compound & space group & theory & remark & ΔH$_{mix}$ relative to Sc$_{2}$O$_{3}$ (R-3c) and Ga$_{2}$O$_{3}$ (R-3c) [meV atom⁻¹] \\
\hline
ScGa$_{3}$O$_{6}$ & R3 & PBE+rVV10L & doubtful: it includes the strain energy of another functional's geometry & 22.80 \\